Task: estimate the PBEsol on HSE06 geometries result for the B-Be pair (B$_\text{C}$–Be$_\text{Si}$) in 4H-silicon carbide (space group P6$_{3}$mc, hexagonal) (4H polytype, charge -2, spin 1/2, on the hexagonal site of Si and the quasi-cubic site of C, about Cs symmetry, nucleus: C with 3 Si at 1.84 to 1.85 Å and 1 Be at 1.85 Å, 3.11 Å from the atom with the most spin, mean of 2 alike).
Answer: ¹³C isotropic hyperfine parameter a$_{iso}$ 10.6 MHz, ¹³C anisotropic hyperfine parameter b (A∥ = a + 2b) 4.38 MHz and local spin population from Voronoi analysis 0.041 electrons